Calculated properties

Ti3C2Se (No. 164)
functional: GGA-PBEsol
density ρ: 5.64 g/cm^3
E_hull (compound itself excluded from the hull): 64 meV/atom
density of states at the Fermi energy: 0.36 per eV per atom

Li2ZrS3 (No. 12)
functional: r²SCAN
density ρ: 3.09 g/cm^3
E_hull (compound itself excluded from the hull): -49 meV/atom
cohesive energy of the solid: 4.68 eV/atom

Nd2WO6 (neodymium oxytungstate) (No. 19)
functional: r2SCAN+U
density ρ: 7.10 g/cm^3
measured: Nd2WO6 (monoclinic, scheelite-related, C2/c): density 7.55 g/cm³ (single crystal, X-ray density, X-ray diffraction)

ScZrTiB6 (No. 183)
functional: r²SCAN
density ρ: 4.79 g/cm^3
E_hull (compound itself excluded from the hull): 11 meV/atom
cohesive energy of the solid: 6.75 eV/atom
density of states at the Fermi energy: 0.18 per eV per atom

ordered W0.5Mo0.5S4 (No. 1)
functional: vdW-DF-cx
density ρ: 3.90 g/cm^3
E_hull (compound itself excluded from the hull): 21 meV/atom

SrAuAl4 (No. 63)
functional: r²SCAN
density ρ: 5.36 g/cm^3
E_hull (compound itself excluded from the hull): 99 meV/atom
cohesive energy of the solid: 3.62 eV/atom
density of states at the Fermi energy: 0.27 per eV per atom

LiCa2NiN2 (No. 47)
functional: r²SCAN
density ρ: 3.25 g/cm^3
E_hull (compound itself excluded from the hull): 36 meV/atom
cohesive energy of the solid: 4.07 eV/atom
density of states at the Fermi energy: 0.19 per eV per atom

VMn2Co3Ge2P (Amm2)
functional: r²SCAN
density ρ: 7.56 g/cm^3
E_hull (compound itself excluded from the hull): 62 meV/atom
cohesive energy of the solid: 4.43 eV/atom
density of states at the Fermi energy: 0.37 per eV per atom

TlCuO (No. 129)
functional: r2SCAN+U
density ρ: 7.89 g/cm^3

Ba5P4 (No. 64)
functional: r2SCAN+rVV10
density ρ: 4.63 g/cm^3
E_hull (compound itself excluded from the hull): -19 meV/atom
cohesive energy of the solid: 4.10 eV/atom

Mg3SbAs (No. 156)
functional: r2SCAN+rVV10
density ρ: 3.82 g/cm^3
E_hull (compound itself excluded from the hull): 37 meV/atom
cohesive energy of the solid: 2.86 eV/atom

ZnBeO2 (No. 122)
functional: r²SCAN
density ρ: 4.93 g/cm^3
E_hull (compound itself excluded from the hull): 43 meV/atom
cohesive energy of the solid: 5.00 eV/atom

LaIrO3 (No. 62)
functional: r²SCAN
density ρ: 9.89 g/cm^3
E_hull (compound itself excluded from the hull): 75 meV/atom
cohesive energy of the solid: 6.15 eV/atom

Na2AlNbO5 (No. 46)
functional: r²SCAN
density ρ: 3.76 g/cm^3
E_hull (compound itself excluded from the hull): 19 meV/atom
cohesive energy of the solid: 5.69 eV/atom

Ge6W8Mo3As6Te6Se2S14 (P3)
functional: r2SCAN+rVV10
density ρ: 6.79 g/cm^3
E_hull (compound itself excluded from the hull): 26 meV/atom
cohesive energy of the solid: 4.76 eV/atom

YSc2Zr2N5 (No. 12)
functional: r²SCAN
density ρ: 5.84 g/cm^3
E_hull (compound itself excluded from the hull): 24 meV/atom
density of states at the Fermi energy: 0.21 per eV per atom

W2IrB2 (No. 71)
functional: r2SCAN+rVV10
density ρ: 17.19 g/cm^3
E_hull (compound itself excluded from the hull): 58 meV/atom
cohesive energy of the solid: 7.73 eV/atom
density of states at the Fermi energy: 0.36 per eV per atom

LiYSnBi (No. 129)
functional: r²SCAN
density ρ: 6.97 g/cm^3
E_hull (compound itself excluded from the hull): 70 meV/atom
cohesive energy of the solid: 3.49 eV/atom
density of states at the Fermi energy: 0.44 per eV per atom

BaTeO3 (barium tellurite) (No. 160)
functional: r²SCAN
density ρ: 5.61 g/cm^3
E_hull (compound itself excluded from the hull): 108 meV/atom
cohesive energy of the solid: 4.56 eV/atom

Be3V2O8 (beryllium orthovanadate) (No. 5)
functional: r²SCAN
density ρ: 3.38 g/cm^3
E_hull (compound itself excluded from the hull): 94 meV/atom
cohesive energy of the solid: 5.96 eV/atom

rhombohedral graphite (carbon)
functional: r2SCAN+rVV10
density ρ: 2.28 g/cm^3
E_hull (compound itself excluded from the hull): 0 meV/atom
cohesive energy of the solid: 7.71 eV/atom
density of states at the Fermi energy: 0.00 per eV per atom
measured: C (hexagonal diamond, P63/mmc): density 3.51 g/cm³ (theoretical density); C (phase not stated): cohesive energy 7.37 eV per atom (0 K)

Hf3ZrO (No. 156)
functional: GGA-PBEsol
density ρ: 11.84 g/cm^3
E_hull (compound itself excluded from the hull): 151 meV/atom
density of states at the Fermi energy: 0.72 per eV per atom

ScZr2 (No. 166)
functional: r²SCAN
density ρ: 5.27 g/cm^3
E_hull (compound itself excluded from the hull): 62 meV/atom
cohesive energy of the solid: 5.09 eV/atom
density of states at the Fermi energy: 1.19 per eV per atom

CuCl2 (copper dichloride) (No. 55)
functional: r2SCAN+rVV10
density ρ: 3.45 g/cm^3
E_hull (compound itself excluded from the hull): 18 meV/atom
cohesive energy of the solid: 3.04 eV/atom
measured: CuCl2 (C2/m): density 3.386 g/cm³ (anhydrous), cohesive energy 2.85 eV per atom (heats of formation)

Th2Sn5N2 (No. 139)
functional: r2SCAN+rVV10
density ρ: 8.21 g/cm^3
E_hull (compound itself excluded from the hull): 113 meV/atom
cohesive energy of the solid: 5.23 eV/atom
density of states at the Fermi energy: 0.43 per eV per atom

Sc5PS4 (No. 87)
functional: r²SCAN
density ρ: 3.56 g/cm^3
E_hull (compound itself excluded from the hull): 2 meV/atom
cohesive energy of the solid: 5.58 eV/atom
density of states at the Fermi energy: 0.51 per eV per atom

Rb2BaCu (No. 164)
functional: r²SCAN
density ρ: 2.58 g/cm^3
E_hull (compound itself excluded from the hull): 32 meV/atom
cohesive energy of the solid: 1.84 eV/atom
density of states at the Fermi energy: 0.82 per eV per atom

Ag2Ni3Mn3FePd(PO4)6 (No. 5)
functional: r2SCAN+U
density ρ: 4.69 g/cm^3

WAlSi (No. 151)
functional: r²SCAN
density ρ: 9.33 g/cm^3
E_hull (compound itself excluded from the hull): -1 meV/atom
density of states at the Fermi energy: 0.49 per eV per atom

Ag3Mg2AuGe2Te8 (No. 81)
functional: r2SCAN+rVV10
density ρ: 5.77 g/cm^3
E_hull (compound itself excluded from the hull): 45 meV/atom
cohesive energy of the solid: 3.09 eV/atom

Ti4TaS5 (No. 187)
functional: GGA-PBEsol
density ρ: 6.14 g/cm^3
density of states at the Fermi energy: 0.48 per eV per atom

Cs4Zn6Ga3AlSnBi12 (No. 160), spin-unpolarized
functional: r²SCAN
density ρ: 7.28 g/cm^3
cohesive energy of the solid: 2.20 eV/atom